First-principles data

| Crystal | Symmetry | System | experiment | Method | Theoretical band gap E_g [eV] |
|---|---|---|---|---|---|
| PdAu | R-3m | +2.4% biaxial strain in the (10-10) plane | - | TPSS | 0.00 |
| cubic BTO | No. 221 | [001], [110] shear strain component = +1.8% | unstrained BaTiO3 (Pm-3m): band gap = 3.41 eV (thermal gap from high-temperature equilibrium conductivity (above 600 C), conductivity minimum vs PO2) | WC | 1.70 |
| Al4AsP3 | No. 215 | - | - | PBE | 1.31 |
| TaHf2N3 | P-6m2 | - | - | AM05 | 0.00 |
| TaVCo4 | F-43m | - | - | PBEsol | 0.00 |
| InAl3O6 | No. 146 | - | - | PBE | 3.75 |
| AuBiCl4 | No. 65 | - | - | revPBE+D3(BJ) | 0.88 |
| Mo2CB | No. 166 | - | MoC0.5B0.5 (alloy, orthorhombic, Cmcm): band gap = 0 eV (a metal, no gap) | LDA+SOC | 0.00 |
| plattnerite (lead dioxide) | - | -3% uniaxial deformation along [001], cell otherwise fixed | unstrained PbO2 (β, P42/mnm): optical gap = 1.7 eV | PBE | 0.00 |
| HfZr2O6 | No. 5 | - | - | B3LYP | 6.30 |
| Co3PtGeSi3 | R3 | - | - | LDA | 0.00 |
| In4S | P-421c | - | - | PBEsol | 0.00 |